Hf2CoPdGe2 (space group P3m1, No. 156) | r2SCAN-L | N(E) within ~0.2 eV of EF: 0.495 states/eV per atom
Cu3BiS4 (space group P-43m, No. 215) | LDA (VWN) | N(E) within ~0.2 eV of EF: 0.604 states/eV per atom
SrCaZn2Si2 (space group P-3m1, No. 164) | LDA | N(E) within ~0.2 eV of EF: 0.250 states/eV per atom
Pd2AuZn6 (space group P-62m) | r2SCAN+SOC | N(E) within ~0.2 eV of EF: 0.288 states/eV per atom
ZrMo3C2N2 (space group Pmmm, No. 47) | r2SCAN | N(E) within ~0.2 eV of EF: 0.642 states/eV per atom
Zr2CSb (space group P63/mmc, No. 194) | rev-vdW-DF2 | N(E) within ~0.2 eV of EF: 0.516 states/eV per atom
BaAu2 (space group P6/mmm), on the lattice of BaCu2 | r2SCAN | N(E) within ~0.2 eV of EF: 0.415 states/eV per atom | Fermi velocity averaged over the Fermi surface: 6.160 10⁵ m/s
CuNiSb (space group P4/nmm, No. 129), using the RhNiSb cell parameters | HSE06 | N(E) within ~0.2 eV of EF: 0.396 states/eV per atom
Pt3Se4Te2 (space group P3m1), +1.6% uniaxial strain along [11-20] | HSEsol | N(E) within ~0.2 eV of EF: 0.235 states/eV per atom
La3YO (space group Pm-3m) | mBEEF (remark: doubtful) | N(E) within ~0.2 eV of EF: 0.803 states/eV per atom
WMo2 (space group Fd-3m) | HSE06 | N(E) within ~0.2 eV of EF: 0.866 states/eV per atom
AlNbMo4 (space group P-3m1, No. 164) | rev-vdW-DF2 | N(E) within ~0.2 eV of EF: 0.827 states/eV per atom